DFT results

GaN(10-10), with one OH on each top Ga and one H on each top N, after replacing 4.1 OH per nm² by F, 0.99 nm² cell / r2SCAN+rVV10 (remark: from a provisional projection) / initial-state average ICOHP of the back bonds to N left unbroken, for surface Ga that gains 1 added F neighbours: -5.52 eV / mean ICOHP of the intact Ga–N back bonds after modification, for surface Ga bonded to 1 added F: -5.61 eV